Simulation summary

[HSE] Ag3MnP2O8 (P-1), neutral O interstitial, 42-atom cell, from the pure elements: defect formation enthalpy ΔHf = 2.56 eV
[GGA-PBEsol] NbRhPtPd (No. 119), neutral rhodium-on-niobium antisite (Rh_Nb), 32-atom supercell, referenced to the pure elements: defect formation enthalpy ΔHf = 2.13 eV
[DFT-LDA] Ca2SnBi4 (I4/mmm), neutral Ca vacancy, 28-atom cell, from the pure elements (remark: doubtful: it includes the strain energy of another functional's geometry): defect formation enthalpy ΔHf = 2.72 eV
[r²SCAN] CuZn2P2O8 (No. 2), neutral missing zinc atom (v_Zn), 26-atom supercell, referenced to the pure elements: defect formation enthalpy ΔHf = 5.90 eV
[GGA-PBEsol] La4SbP2Se (No. 10), neutral phosphorus-on-antimony antisite (P_Sb), 32-atom supercell, referenced to the pure elements: defect formation enthalpy ΔHf = -0.72 eV
[GGA-PBEsol] Li3BaTa4O12 (No. 204), neutral missing lithium atom (v_Li), 40-atom supercell, referenced to the pure elements: defect formation enthalpy ΔHf = 1.64 eV
[DFT-LDA] CoTeI (No. 59), neutral iodine-on-tellurium antisite (I_Te), 24-atom supercell, referenced to the pure elements (remark: doubtful: it includes the strain energy of another functional's geometry): defect formation enthalpy ΔHf = -0.45 eV
[SevenNet-0 (machine-learned potential)] ordered Sn0.5Si1.5GeC (No. 6), neutral missing silicon atom (v_Si) (site 6 of 6), 32-atom supercell, referenced to the pure elements: defect formation enthalpy ΔHf = 2.73 eV
[GGA-PBEsol] PtNi5Se8 (No. 119), neutral missing nickel atom (v_Ni) (4-fold site), 28-atom supercell, referenced to the pure elements: defect formation enthalpy ΔHf = 0.79 eV
[SCAN] SnPbS2 (No. 47), neutral tin-on-lead antisite (Sn_Pb) (site 1 of 2), 24-atom supercell, referenced to the pure elements: defect formation enthalpy ΔHf = 0.51 eV
[HSE] VPt2SSe5, neutral missing platinum atom (Va_Pt) (next to 6 Se) in a sheet, 27-atom supercell, referenced to the pure elements: defect formation enthalpy ΔHf = 2.77 eV
[rMS-RPBEl] MoPt3 (No. 139), neutral missing platinum atom (v_Pt) (site 2 of 2), 36-atom host supercell, Pt-rich regime (remark: doubtful: it includes the strain energy of another functional's geometry): defect formation enthalpy ΔHf = 2.25 eV
[r²SCAN] MgCd3Hg3Te7 (No. 8), neutral tellurium-on-mercury antisite (Te_Hg) (site 3 of 3), 42-atom supercell, referenced to the pure elements (remark: doubtful: it includes the strain energy of another functional's geometry): defect formation enthalpy ΔHf = 1.69 eV
[vdW-DF2] Ga2Al4N5P (No. 156), neutral native nitrogen interstitial (N_i), 36-atom supercell, referenced to the pure elements (remark: doubtful: it includes the strain energy of another functional's geometry): defect formation enthalpy ΔHf = 0.23 eV
[GGA-PBEsol] ordered Hf0.2Zr0.2Ti0.6N (No. 160), neutral hydrogen at an interstitial site (H_i), 40-atom supercell, referenced to the pure elements: defect formation enthalpy ΔHf = 1.62 eV
[r²SCAN] ScInS3, neutral missing sulfur atom (v_S) (next to 1 In and 2 Sc) in a sheet, 20-atom supercell, referenced to the pure elements: defect formation enthalpy ΔHf = 2.12 eV